Computed values

clean (001) surface of C54-TiSi$_2$, reaction C6H9* + H2O → hexyne + OH* at a full inhibitor layer of 3-hexyne (bound by hexyne → C6H9* + H*; 2.6 per nm²), 1.57 nm² cell, gas at 10 Pa / transition-state theory on rev-vdW-DF2//r2SCAN+rVV10 (remark: r2SCAN+rVV10 missed its lab check on layers' densities and losses; the slab has a lower form; with estimated vibrations) / Arrhenius activation energy of the reaction from the adsorbed state (250 °C): 0.17 eV / log10 of the rate constant of the reaction from the adsorbed state in s⁻¹ (250 °C): 10.1 / log10 of the reverse rate constant in s⁻¹ (250 °C): 5.6 / Arrhenius activation energy of desorption of the gaseous product (250 °C): 1.59 eV / log10 of the rate constant of desorption of the gaseous product in s⁻¹ (250 °C): 4.1 / log10 of the reaction probability per collision (250 °C): -6.1
methylated amorphous SiO2 (a model of SiOCH), with 2.8 Si-CH3 and 1.4 OH per nm², carrying the product of O-H* + Mo(NMe2)4 → O-Mo(NMe2)3* + HNMe2, reaction Mo(NMe2)3* + H2 → MoH(NMe2)2* + HNMe2, 1.45 nm² cell, gas at 10 Pa / transition-state theory on optB88-vdW//r2SCAN+rVV10 (remark: not checked against measurements; one patch of a glass that a learned potential made; the reference surface isn't in its lowest form; the reference surface relaxed to a lower form; the slab may have a lower form) / log10 of the reaction probability per collision (250 °C): -13.7
bare (110) face of molybdenum, reaction [C3H4F3S]* + MoCl5 → Cl* + [C3H4F3S]MoCl4 at a full inhibitor layer of CF3C2H4SH (bound by CF3C2H4SH → C3H4SF3* + ½ H2; 5.9 per nm²), 1.54 nm² cell, gas at 10 Pa / transition-state theory on rev-vdW-DF2//r2SCAN+rVV10 (remark: not checked against measurements; a structure isn't fully relaxed; from a constrained structure, not a true saddle; the top may be a constrained point on the way into the layer; with estimated vibrations) / Arrhenius activation energy of the reaction from the adsorbed state (400 °C): 5.34 eV / log10 of the rate constant of the reaction from the adsorbed state in s⁻¹ (400 °C): -27.6 / log10 of the reaction probability per collision (400 °C): -42.7
hydroxylated ($\bar{1}$11) surface of monoclinic ZrO$_2$, with 4.5 bridging OH groups per nm², reaction O-H* + Zr(NMe2)4 → O-Zr(NMe2)3* + HNMe2 (Zr(NMe2)4 = tetrakis(dimethylamido)zirconium) at a full inhibitor layer of aniline (bound by aniline + OH* → C6H6N* + H2O; 2.3 per nm²), less one molecule per cell,, 1.33 nm² cell, gas at 10 Pa / transition-state theory on HSE06-D3(BJ)//r2SCAN+rVV10 (remark: not checked against measurements; other bonds change too; with estimated vibrations) / log10 of the net rate per site in s⁻¹, ignoring competing reactions (150 °C): 4.2 / log10 of the net rate per site in s⁻¹, ignoring competing reactions (250 °C): 4.1 / log10 of the net rate per site in s⁻¹, ignoring competing reactions (350 °C): 4.1